PtO [P4₂/mmc] by DFT-PBEsol -> theoretical bandgap 0.00 eV [experiment: PtO (phase not stated): band gap = 1.3 eV (anodic passive film on the metal)]
MgLa₃Y₂ [P4/mmm], +1.5% uniaxial deformation along [110] by MACE-MPA-0 (machine-learned potential) (remark: without LO-TO splitting) -> maximum zone-center phonon frequency (no LO-TO splitting) 192 1/cm